Simulation summary

We ran r²SCAN on Ag5Sn (R32) and found that its softest optical mode frequency at q = 0 (negative if unstable) is 64.87 cm^-1.
When KNa4I5 (R-3m) is calculated with HSE06, the softest optical mode frequency at q = 0 (negative if unstable) is 27.11 cm^-1.
We ran PET-MAD-S 1.6 (machine-learned potential) on L10 TaIr and found that its isotropic shear modulus μ (Hill approximation) is 85.35 GPa, its VRH Young's modulus is 226.5 GPa, its elastic stiffness coefficient c11 is 385.4 GPa, its elastic stiffness coefficient c12 is 140.5 GPa, its elastic stiffness coefficient c13 is 124.0 GPa and its elastic stiffness coefficient c33 is 414.7 GPa.
We ran vdW-DF3-opt2 on Sr5CaGeO8 (Immm) and found that its volume per atom is 16.3 Å³/atom.